Crystal  System  Functional  Remark  ΔE/ΔH relative to the AbbA BccB stacking [meV per unit cell]  vdW gap d_vdW (atomic plane to atomic plane) [Å]
a parallel bilayer of GaSe midway between AbbA BccB and AbbA CaaC stacking  under a vertical pressure of 8 GPa, sites lettered from the bottom, anions in capitals  rev-vdW-DF2  not checked against measurements; sensitive to the choice of valence shells  85.06  2.655